DFT results

Compound & Case & Theory & Remark & Energy relative to the polar Pca21 film [meV per formula unit] \\
\hline
polar orthorhombic (Pca21) Hf$_{0.5}$Zr$_{0.5}$O$_2$ & -2% biaxial strain relative to the polar phase's (011) plane, lowest-energy orientation for this phase, one Hf$_{16}$Zr$_{16}$O$_{64}$ SQS cell & r2SCAN meta-GGA & not checked against measurements & 0.0 \\
antipolar orthorhombic (Pbca) ZrO2 with Ba on 6.25% of the cation sites and compensating vacancies on 3.12% of the O sites & clamped to the polar phase's (001) plane at 0% biaxial strain, in its own lowest orientation, one quasi-random Zr30Ba2O62 cell & HSE06 on r2SCAN+rVV10 geometries & not checked against measurements & -17.4 \\
ZrO$_2$:Sc (12.5 cat%) in the monoclinic P21/c phase with compensating V_O on 3.12% of sites & 0% biaxial strain relative to the polar phase's (001) plane, lowest-energy orientation for this phase, one Zr$_{28}$Sc$_4$O$_{62}$ SQS cell & DFT (PBEsol) & not checked against measurements & -37.0 \\
La-doped, O-deficient tetragonal ZrO$_2$ (P42/nmc) with La on 12.5% of cation sites and compensating vacancies on 3.12% of O sites & +2% biaxial strain relative to the polar phase's (001) plane, lowest-energy orientation for this phase, one Zr$_{28}$La$_4$O$_{62}$ SQS cell & HSE06 on r2SCAN+rVV10 geometries & the same calculation in r2SCAN+rVV10 missed its lab check; the polar phase is strongly distorted; the tetragonal cell is distorted, and is tetragonal only on average & -28.2 \\
ZrO$_2$, tetragonal, S.G. P42/nmc & +1% biaxial strain relative to the polar phase's (011) plane, lowest-energy orientation for this phase & r2SCAN+rVV10 & this method missed its lab check & 38.0 \\
ZrO$_2$ (polar orthorhombic, No. 29) doped with La and Nb on 6.25% and 6.25% of the cation sites respectively & 0% biaxial strain relative to the polar phase's (001) plane, lowest-energy orientation for this phase, one Zr$_{28}$La$_2$Nb$_2$O$_{64}$ SQS cell & r2SCAN+rVV10 & not checked against measurements & 0.0 \\
Ga-doped, O-deficient tetragonal Hf$_{0.5}$Zr$_{0.5}$O$_2$ (P42/nmc) with Ga on 12.5% of cation sites and compensating vacancies on 3.12% of O sites & +2% biaxial strain relative to the polar phase's (111) plane, lowest-energy orientation for this phase, one Hf$_{14}$Zr$_{14}$Ga$_4$O$_{62}$ SQS cell & r2SCAN+rVV10 & this method missed its lab check; the polar phase is strongly distorted; the tetragonal cell is distorted, and is tetragonal only on average & -27.0 \\
HfO$_2$:Sc (6.25 cat%) in the monoclinic P21/c phase with compensating V_O on 1.56% of sites & 0% biaxial strain relative to the polar phase's (111) plane, lowest-energy orientation for this phase, one Hf$_{30}$Sc$_2$O$_{63}$ SQS cell & HSE06 on r2SCAN+rVV10 geometries & not checked against measurements; the monoclinic phase is strongly distorted & 8.3 \\
tetragonal (P42/nmc) ZrO2 with La on 6.25% of the cation sites and Ta on 6.25% of the cation sites & clamped to the polar phase's (001) plane at 0% biaxial strain, in its own lowest orientation, one quasi-random Zr28La2Ta2O64 cell & HSE06 on r2SCAN+rVV10 geometries & the same calculation in r2SCAN+rVV10 missed its lab check & 13.8 \\
orthorhombic antipolar ZrO$_2$ (space group No. 61, Pbca) containing beryllium on 3.12% of its cation sites and charge-balancing oxygen vacancies on 1.56% of its O sites & -2% biaxial strain relative to the polar phase's (111) plane, lowest-energy orientation for this phase, one Zr$_{31}$BeO$_{63}$ SQS cell & r2SCAN+rVV10 & not checked against measurements & -26.8 \\
Ti-alloyed polar Pca2₁ ZrO$_2$ with Ti on 12.5% of cation sites & 0% biaxial strain relative to the polar phase's (111) plane, lowest-energy orientation for this phase, one Zr$_{28}$Ti$_4$O$_{64}$ SQS cell & DFT (PBEsol) & not checked against measurements & 0.0 \\
HfO$_2$:Sc (12.5 cat%) in the monoclinic P21/c phase with compensating V_O on 3.12% of sites & +2% biaxial strain relative to the polar phase's (111) plane, lowest-energy orientation for this phase, one Hf$_{28}$Sc$_4$O$_{62}$ SQS cell & r2SCAN meta-GGA & not checked against measurements & 0.3 \\
orthorhombic antipolar ZrO$_2$ (space group No. 61, Pbca) containing erbium on 6.25% of its cation sites and charge-balancing oxygen vacancies on 1.56% of its O sites & -2% biaxial strain relative to the polar phase's (111) plane, lowest-energy orientation for this phase, one Zr$_{30}$Er$_2$O$_{63}$ SQS cell & r2SCAN+rVV10 & not checked against measurements & -11.0 \\
orthorhombic antipolar Hf$_{0.5}$Zr$_{0.5}$O$_2$ (space group No. 61, Pbca) containing yttrium on 12.5% of its cation sites and charge-balancing oxygen vacancies on 3.12% of its O sites & 0% biaxial strain relative to the polar phase's (001) plane, lowest-energy orientation for this phase, one Hf$_{14}$Zr$_{14}$Y$_4$O$_{62}$ SQS cell & DFT-LDA & not checked against measurements & 0.7 \\
Ce-alloyed polar Pca2₁ Hf$_{0.5}$Zr$_{0.5}$O$_2$ with Ce on 12.5% of cation sites & -2% biaxial strain relative to the polar phase's (001) plane, lowest-energy orientation for this phase, one Hf$_{14}$Zr$_{14}$Ce$_4$O$_{64}$ SQS cell & DFT (PBEsol) & not checked against measurements & -23.1 \\
polar orthorhombic (Pca21) HfO2 with N on 3.12% of the anion sites and compensating vacancies on 1.56% of the O sites & clamped to the polar phase's (111) plane at -2% biaxial strain, in its own lowest orientation, Hf32O61N2 cell & r2SCAN+rVV10 & not checked against measurements & 0.0 \\
In:HfO$_2$ in the non-polar Pbcn phase, with In on 6.25% of cation sites and compensating V_O on 1.56% of O sites & -2% biaxial strain relative to the polar phase's (001) plane, lowest-energy orientation for this phase, one Hf$_{30}$In$_2$O$_{63}$ SQS cell & HSE06 on r2SCAN+rVV10 geometries & not checked against measurements & -28.4 \\
tetragonal (P42/nmc) HfO2 with Y on 6.25% of the cation sites and compensating vacancies on 1.56% of the O sites & clamped to the polar phase's (001) plane at -1% biaxial strain, in its own lowest orientation, one quasi-random Hf30Y2O63 cell & r2SCAN meta-GGA & the same calculation in r2SCAN+rVV10 missed its lab check; the tetragonal cell has distorted in this method & 44.5 \\
monoclinic (P21/c) HfO2 with La on 12.5% of the cation sites and compensating vacancies on 3.12% of the O sites & clamped to the polar phase's (001) plane at -2% biaxial strain, in its own lowest orientation, one quasi-random Hf28La4O62 cell & DFT (PBEsol) & not checked against measurements; the polar phase is strongly distorted & 2.6 \\
monoclinic (P21/c) Hf0.5Zr0.5O2 with Al on 6.25% of the cation sites and Ta on 6.25% of the cation sites & clamped to the polar phase's (001) plane at -2% biaxial strain, in its own lowest orientation, one quasi-random Hf14Zr14Al2Ta2O64 cell & DFT (PBEsol) & not checked against measurements & -49.1 \\
polar o-HfO$_2$ with 6.25% of the cations replaced by La and 1.56% of the O sites left vacant as compensation & +1% biaxial strain relative to the polar phase's (111) plane, lowest-energy orientation for this phase, one Hf$_{30}$La$_2$O$_{63}$ SQS cell & r2SCAN+rVV10 & not checked against measurements & 0.0 \\
Hf$_{0.5}$Zr$_{0.5}$O$_2$:Ba (6.25 cat%) in the monoclinic P21/c phase with compensating V_O on 3.12% of sites & +2% biaxial strain relative to the polar phase's (001) plane, lowest-energy orientation for this phase, one Hf$_{15}$Zr$_{15}$Ba$_2$O$_{62}$ SQS cell & DFT (PBEsol) & not checked against measurements & -41.1 \\
Gd-doped, O-deficient tetragonal HfO$_2$ (P42/nmc) with Gd on 12.5% of cation sites and compensating vacancies on 3.12% of O sites & +2% biaxial strain relative to the polar phase's (001) plane, lowest-energy orientation for this phase, one Hf$_{28}$Gd$_4$O$_{62}$ SQS cell & DFT-LDA & the same calculation in r2SCAN+rVV10 missed its lab check; the tetragonal cell is distorted, and is tetragonal only on average & -5.0 \\
Hf$_{0.5}$Zr$_{0.5}$O$_2$:Sc (12.5 cat%) in the monoclinic P21/c phase with compensating V_O on 3.12% of sites & +2% biaxial strain relative to the polar phase's (001) plane, lowest-energy orientation for this phase, one Hf$_{14}$Zr$_{14}$Sc$_4$O$_{62}$ SQS cell & HSE06 on r2SCAN+rVV10 geometries & not checked against measurements & -89.4 \\